4H-SiC, Os at the Si position, 4H polytype, charge +2, spin 1, on the quasi-cubic site of Si, about C3v symmetry, nucleus: Si with 4 C at 1.87 to 1.94 Å, 3.16 Å from the atom with the most spin, mean of 9 alike | DD-PBE0 on HSE06 geometries (remark: the isotropic part lacks core polarization) | A_iso(²⁹Si) -16.8 MHz | A_dip(²⁹Si) (A∥ = A_iso + 2A_dip) -2.78 MHz
diamond cubic Si, substitutional Bi impurity next to a substitutional Au impurity, charge +1, spin 3/2, about C3v symmetry, nucleus: Si with 4 Si at 2.34 to 2.36 Å, 6.4 Å from the atom with the most spin, mean of 3 alike | r2SCAN on HSE06 geometries (remark: the ground state is unsure; the isotropic part lacks core polarization) | A_iso(²⁹Si) -2.88 MHz | A_dip(²⁹Si) (A∥ = A_iso + 2A_dip) -1.24 MHz